Simulation summary

[OFR2] Fe2ZnSn4 (space group R-3m) (remark: not the ground state; doubtful: it includes the strain energy of another functional's geometry): formation energy = 0.1 eV/atom
[revTPSS] NbMoTe4 (space group Amm2) (remark: doubtful: it includes the strain energy of another functional's geometry): formation energy = -0.4 eV/atom
[RPA@r2SCAN] TiCuB (space group P-3m1, trigonal): formation energy = -0.4 eV/atom
[PBEsol] RhAg3Cu4 (space group I4/mmm, tetragonal): formation energy = 0.1 eV/atom
[r²SCAN] Ag2PbS3 (space group Cmc21, orthorhombic): formation energy = -0.2 eV/atom
[SevenNet-l3i5 (machine-learned potential)] Mg4CdZnS6 (space group P2/m, monoclinic): formation energy = -1.1 eV/atom
[r²SCAN] CuMn2NbO6 (space group R3, rhombohedral): formation energy = -2.1 eV/atom
[PBEsol] Co2Pt2Ni (space group Imm2, orthorhombic): formation energy = 0.0 eV/atom
[MS-B86bl] MnFe2Si3 (space group Cmmm, orthorhombic): formation energy = -0.2 eV/atom
[r²SCAN] PbCd4Se5 (space group R3m, rhombohedral): formation energy = -0.7 eV/atom
[optB88-vdW] Zn2GaGe (space group Pmma, orthorhombic) (remark: doubtful: it includes the strain energy of another functional's geometry): formation energy = 0.2 eV/atom
[r²SCAN] ZnTiN2 (space group I41/amd, tetragonal): formation energy = -1.0 eV/atom
[PET-OMat-S (machine-learned potential)] CaAgSb (space group P-6m2, hexagonal): formation energy = -0.6 eV/atom
[SevenNet-0+D3(BJ) (machine-learned potential)] RbCdCO3F (space group P-6m2, hexagonal): formation energy = -1.8 eV/atom
[BEEF-vdW] Nb5MnAu4 (space group P4/mmm) (remark: doubtful: it includes the strain energy of another functional's geometry): formation energy = 0.0 eV/atom
[LDA] NbRhAuZn (space group I-4m2, tetragonal) (remark: doubtful: it includes the strain energy of another functional's geometry): formation energy = -0.3 eV/atom
[MACE-MPA-0 (machine-learned potential)] RuCuAl2 (space group Imm2): formation energy = -0.3 eV/atom
[r²SCAN] MgZn3Hg2S2Se4 (space group Cm, monoclinic): formation energy = -0.8 eV/atom
[LDA] HfCoGa2 (space group Cmcm) (remark: doubtful: it includes the strain energy of another functional's geometry): formation energy = -0.6 eV/atom
[PBEsol] Sn3Ge7C2 (space group Cm): formation energy = 0.4 eV/atom
[PBEsol] Mg3Cu2Zn2P4 (space group P-3m1, trigonal): formation energy = -0.4 eV/atom
[r2SCAN+D3(BJ)] CaSbS2F (space group P4/nmm, tetragonal): formation energy = -2.0 eV/atom
[PBEsol] HfFeRhIn (space group F-43m, cubic): formation energy = -0.5 eV/atom
[LDA] W2NbS5Te (space group P3m1, trigonal): formation energy = -0.9 eV/atom